Calculated properties

CHCHCCH2O adsorbed on Ru(10-15) | optB88-vdW//rev-vdW-DF2 (remark: the same calculation in rev-vdW-DF2 missed its lab check) | formation energy relative to CH<sub>4</sub>(g), H<sub>2</sub>O(g) and H<sub>2</sub>(g): 2.94 eV
CHOH on the (110) surface of molybdenum precovered with 5.3 bromine atoms per nm², A = 1.12 nm² | r2SCAN+rVV10//rev-vdW-DF2 (remark: the same calculation in rev-vdW-DF2 missed its lab check on clean surfaces; the layer rearranges into a higher form than its reference, and a lower one may exist; an adsorbed state may be short-lived) | formation energy relative to CH<sub>4</sub>(g), H<sub>2</sub>O(g) and H<sub>2</sub>(g): 1.59 eV | weakening of adsorption relative to the clean surface (positive if weaker): 0.56 eV